{"formula": "gas-phase dissociative ionization e⁻ + SiCl3(NEt2) → SiCl2(NEt2)⁺ + Cl + 2 e⁻", "xc": "B2GP-PLYP-D3(BJ)//ωB97X-D3(BJ)", "remark": "not checked against measurements", "thermochemical threshold energy at 0 K [eV]": 11.12}
{"formula": "fragmentation of an isolated GaH3(PH3) molecule into GaH3⁻ and PH3 upon electron attachment", "xc": "CCSD(T)//ωB97X-D3(BJ)", "remark": "not checked against measurements", "thermochemical threshold energy at 0 K [eV]": 0.17}
{"formula": "dissociative attachment process e + MoOClBr → O⁻ + MoClBr in the gas phase", "xc": "r²SCAN-D4//ωB97X-D3(BJ)", "remark": "not checked against measurements", "thermochemical threshold energy at 0 K [eV]": 5.27}
{"formula": "the gas-phase dissociative ionization e⁻ + AuMe(N2) → Au(N2) + CH3⁺ + 2 e⁻", "xc": "CCSD(T)//ωB97X-D3(BJ)", "remark": "not checked against measurements; a ligand is only loosely held, with no true bond", "thermochemical threshold energy at 0 K [eV]": 13.01}